Calculated properties

r2SCAN predicts that GaAl2PAs2 in #44 has a VRH shear modulus G of 48.28 GPa, a VRH Young's modulus of 120.5 GPa, a Hill-averaged Poisson ratio of 0.248, a HV (empirical estimate) of 7.290 GPa and a longitudinal wave speed cL in a polycrystal of 6.131 km/s.